DFT results

r2SCAN meta-GGA predicts that a Ti3Co2Cu2Sb4(001) slab in P-4m2 (nonmagnetic calculation) (remark: may be polar) has a surface energy of 1.00 J/m2.
r²SCAN+rVV10 predicts that In2GeTe in I-42d has a V/N of 32.2 Å³ per atom.